Relaxed structures from a DFT study of Hf(HN(CH3)2)(N(CH3)2)2(NH2)Cp adsorbed on Hf/N-terminated HfN(100)

They can include metastable forms and reference structures, such as a clean host or a free molecule. Learned potentials proposed many of the starting structures, and made any amorphous part.

A slab (C11H26Hf61N64), relaxed in rev-vdW-DF2 with the first 60 atoms held:
162
Lattice="13.205 0 0 -6.2141 11.6514 0 0 0 27.5" pbc="T T F"
N 0.01 0 6
Hf 8.166 0.388 6
N 3.117 0.777 6
Hf 11.273 1.165 6
N 6.224 1.554 6
Hf 1.175 1.942 6
N 9.331 2.33 6
Hf 4.282 2.719 6
N -0.767 3.107 6
Hf 7.389 3.495 6
N 2.34 3.884 6
Hf 10.496 4.272 6
N 5.447 4.661 6
Hf 0.398 5.049 6
N 8.554 5.437 6
Hf 3.505 5.826 6
N -1.544 6.214 6
Hf 6.613 6.603 6
N 1.563 6.991 6
Hf -3.485 7.379 6
N 4.671 7.768 6
Hf -0.378 8.156 6
N 7.778 8.544 6
Hf 2.729 8.933 6
N -2.32 9.321 6
Hf 5.836 9.71 6
N 0.787 10.098 6
Hf -4.262 10.486 6
N 3.894 10.875 6
Hf -1.155 11.263 6
Hf 0.01 0 8.265
N 8.166 0.388 8.265
Hf 3.117 0.777 8.265
N 11.273 1.165 8.265
Hf 6.224 1.554 8.265
N 1.175 1.942 8.265
Hf 9.331 2.33 8.265
N 4.282 2.719 8.265
Hf -0.767 3.107 8.265
N 7.389 3.495 8.265
Hf 2.34 3.884 8.265
N 10.496 4.272 8.265
Hf 5.447 4.661 8.265
N 0.398 5.049 8.265
Hf 8.554 5.437 8.265
N 3.505 5.826 8.265
Hf -1.544 6.214 8.265
N 6.613 6.603 8.265
Hf 1.563 6.991 8.265
N -3.485 7.379 8.265
Hf 4.671 7.768 8.265
N -0.378 8.156 8.265
Hf 7.778 8.544 8.265
N 2.729 8.933 8.265
Hf -2.32 9.321 8.265
N 5.836 9.71 8.265
Hf 0.787 10.098 8.265
N -4.262 10.486 8.265
Hf 3.894 10.875 8.265
N -1.155 11.263 8.265
Hf 8.17 0.357 10.524
Hf 11.263 1.143 10.528
Hf 1.177 1.941 10.526
Hf 4.278 2.715 10.525
Hf 7.396 3.489 10.525
Hf 10.5 4.27 10.528
Hf 0.415 5.07 10.532
Hf 3.498 5.855 10.532
Hf 6.601 6.613 10.519
Hf -3.484 7.377 10.531
Hf -0.348 8.163 10.532
Hf 5.809 9.701 10.527
Hf -4.266 10.485 10.532
Hf -1.146 11.253 10.523
N 3.12 0.77 10.566
N 6.229 1.544 10.564
N 9.331 2.316 10.559
N -0.764 3.106 10.574
N 2.345 3.893 10.565
N 5.445 4.665 10.564
N 8.549 5.439 10.561
N -1.534 6.22 10.565
N 1.566 6.993 10.571
N 4.664 7.772 10.596
N 7.771 8.546 10.569
N -2.313 9.316 10.571
N 0.786 10.097 10.564
N 3.893 10.873 10.564
N 6.993 11.644 10.567
Hf 2.734 8.929 10.691
Hf 0.025 0.003 12.712
Hf 3.113 0.778 12.718
Hf 6.213 1.566 12.703
Hf 9.331 2.34 12.706
Hf -0.766 3.107 12.711
Hf 2.347 3.865 12.71
Hf 5.462 4.63 12.699
Hf 8.566 5.424 12.706
Hf -1.555 6.207 12.71
Hf 7.782 8.54 12.728
Hf -2.344 9.319 12.711
N 8.157 0.411 12.791
N 11.283 1.177 12.813
N 0.396 5.037 12.827
N 3.527 5.79 12.807
N 6.641 6.57 12.768
N -0.401 8.149 12.811
N 5.869 9.719 12.79
N -1.171 11.268 12.818
N 1.173 1.943 12.858
N 4.282 2.714 12.858
N 7.392 3.487 12.86
N 10.504 4.266 12.861
Hf 1.575 6.982 12.88
N -3.488 7.372 12.867
Hf 4.715 7.757 12.872
N 2.727 8.941 12.95
Hf 0.761 10.115 12.854
N -4.265 10.485 12.862
Hf 3.902 10.876 12.865
H 4.963 6.451 14.883
H 7.415 7.474 14.996
Hf 2.785 8.941 15.15
N 0.864 10.079 15.096
H 9.991 1.508 15.18
N 1.508 6.971 15.214
N 3.812 11.027 15.187
H 11.954 0.285 15.315
H 8.384 0.744 15.333
H 1.528 4.839 15.342
H -0.445 7.821 15.33
H 3.147 5.608 15.356
H -0.404 6.049 15.443
C 5.2 7.397 15.399
H 5.737 10.138 15.365
H 0.011 9.651 15.471
H 0.887 11.027 15.486
C 9.437 0.644 15.626
C 6.566 7.792 15.61
C 2.112 5.718 15.701
C 0.135 6.982 15.733
C 5.197 11.034 15.687
C 4.476 7.789 16.596
H 9.526 0.787 16.72
H 2.107 5.648 16.808
H 0.098 7.012 16.843
H 5.233 11.079 16.793
C 6.666 8.429 16.858
H 3.601 7.248 16.951
H 7.57 8.876 17.271
H 0.919 9.122 17.358
C 5.404 8.415 17.47
N 1.902 9.13 17.647
H 1.805 11.238 17.59
H 1.809 7.098 18.252
C 2.17 10.446 18.25
H 3.254 10.57 18.383
H 5.183 8.819 18.458
C 2.069 8.079 18.667
H 3.113 8.05 19.001
H 1.679 10.556 19.235
H 1.43 8.268 19.549

A slab (C11H26Hf61N64), relaxed in rev-vdW-DF2 with the first 60 atoms held:
162
Lattice="13.205 0 0 -6.2141 11.6514 0 0 0 27.5" pbc="T T F"
N 0.01 0 6
Hf 8.166 0.388 6
N 3.117 0.777 6
Hf 11.273 1.165 6
N 6.224 1.554 6
Hf 1.175 1.942 6
N 9.331 2.33 6
Hf 4.282 2.719 6
N -0.767 3.107 6
Hf 7.389 3.495 6
N 2.34 3.884 6
Hf 10.496 4.272 6
N 5.447 4.661 6
Hf 0.398 5.049 6
N 8.554 5.437 6
Hf 3.505 5.826 6
N -1.544 6.214 6
Hf 6.613 6.603 6
N 1.563 6.991 6
Hf -3.485 7.379 6
N 4.671 7.768 6
Hf -0.378 8.156 6
N 7.778 8.544 6
Hf 2.729 8.933 6
N -2.32 9.321 6
Hf 5.836 9.71 6
N 0.787 10.098 6
Hf -4.262 10.486 6
N 3.894 10.875 6
Hf -1.155 11.263 6
Hf 0.01 0 8.265
N 8.166 0.388 8.265
Hf 3.117 0.777 8.265
N 11.273 1.165 8.265
Hf 6.224 1.554 8.265
N 1.175 1.942 8.265
Hf 9.331 2.33 8.265
N 4.282 2.719 8.265
Hf -0.767 3.107 8.265
N 7.389 3.495 8.265
Hf 2.34 3.884 8.265
N 10.496 4.272 8.265
Hf 5.447 4.661 8.265
N 0.398 5.049 8.265
Hf 8.554 5.437 8.265
N 3.505 5.826 8.265
Hf -1.544 6.214 8.265
N 6.613 6.603 8.265
Hf 1.563 6.991 8.265
N -3.485 7.379 8.265
Hf 4.671 7.768 8.265
N -0.378 8.156 8.265
Hf 7.778 8.544 8.265
N 2.729 8.933 8.265
Hf -2.32 9.321 8.265
N 5.836 9.71 8.265
Hf 0.787 10.098 8.265
N -4.262 10.486 8.265
Hf 3.894 10.875 8.265
N -1.155 11.263 8.265
Hf 8.164 0.361 10.521
Hf 11.263 1.15 10.523
Hf 1.178 1.941 10.524
Hf 4.277 2.709 10.524
Hf 7.397 3.486 10.524
Hf 10.501 4.273 10.527
Hf 0.416 5.072 10.535
Hf 3.499 5.856 10.525
Hf 6.614 6.623 10.501
Hf -3.496 7.385 10.534
Hf -0.349 8.163 10.541
Hf 5.827 9.694 10.517
Hf -4.272 10.468 10.536
Hf -1.145 11.246 10.533
N 3.114 0.762 10.564
N 6.226 1.543 10.559
N 9.332 2.317 10.552
N -0.762 3.109 10.57
N 2.347 3.894 10.563
N 5.449 4.667 10.567
N 8.551 5.438 10.568
N -1.539 6.224 10.571
N 1.568 6.993 10.571
N 4.669 7.774 10.59
N 7.769 8.544 10.621
Hf 2.735 8.931 10.631
N -2.317 9.313 10.579
N 0.794 10.094 10.575
N 3.897 10.874 10.556
N -6.21 11.644 10.57
Hf 0.022 0.014 12.711
Hf 3.118 0.776 12.716
Hf 6.214 1.562 12.701
Hf 9.331 2.341 12.701
Hf -0.766 3.112 12.707
Hf 2.345 3.866 12.708
Hf 5.457 4.621 12.697
Hf 8.567 5.416 12.71
Hf -1.545 6.206 12.713
N 6.634 6.542 12.706
Hf -2.341 9.316 12.723
N 5.842 9.748 12.732
N 8.163 0.404 12.786
N 11.284 1.185 12.799
N 0.403 5.045 12.84
N 3.533 5.798 12.793
N -0.388 8.149 12.832
Hf 3.907 10.893 12.834
N 1.177 1.942 12.859
N 4.278 2.712 12.858
N 7.39 3.484 12.861
N 10.506 4.27 12.863
Hf 1.594 6.982 12.877
N -3.494 7.371 12.864
Hf 4.735 7.75 12.881
Hf 7.75 8.535 12.905
N 2.757 8.939 12.948
Hf 0.751 10.122 12.857
N -4.278 10.476 12.867
N -1.168 11.261 12.85
H 5.073 6.567 14.901
H 7.354 7.17 14.911
H 9.918 1.557 15.11
C 6.693 8.048 15.136
N 0.975 10.019 15.096
N 1.649 6.986 15.225
C 5.213 7.638 15.188
Hf 2.98 8.919 15.214
N 3.844 11.081 15.156
H 11.913 0.479 15.256
H 8.354 0.719 15.322
H 3.343 5.691 15.348
H 5.838 10.334 15.259
H 1.76 4.854 15.356
H -0.336 7.758 15.381
H -0.213 5.997 15.548
H 0.155 9.54 15.483
H 0.957 10.952 15.518
C 9.417 0.673 15.586
C 5.241 11.179 15.618
C 2.31 5.76 15.706
C 0.293 6.958 15.791
C 4.699 7.989 16.536
C 6.942 8.621 16.457
H 9.534 0.848 16.673
H 5.311 11.193 16.723
H 2.318 5.695 16.813
H 7.902 9.046 16.762
H 0.292 7.027 16.901
H 4.092 7.249 17.076
C 5.826 8.575 17.25
H 1.103 9.072 17.387
N 2.1 9.127 17.624
H 1.9 11.229 17.559
C 2.337 10.461 18.203
H 2.166 7.103 18.258
H 5.781 8.936 18.282
H 3.42 10.634 18.277
C 2.368 8.105 18.652
H 3.422 8.157 18.95
H 1.893 10.554 19.211
H 1.743 8.267 19.549
